{"compound": "amorphous InGaZnO4 of low density (4.75 g/cm³)", "system": "O atom (neighbours Ga at 1.84 Å (which has 4 O), Zn at 2.02 Å (4 O), In at 2.09 Å (6 O)), defect-free, quenched sample 3", "method": "r2SCAN", "remark": "not checked against measurements; a learned potential made the glass", "O 1s binding energy shift in the initial-state approximation, relative to the O mean in the pristine film [eV]": -0.16}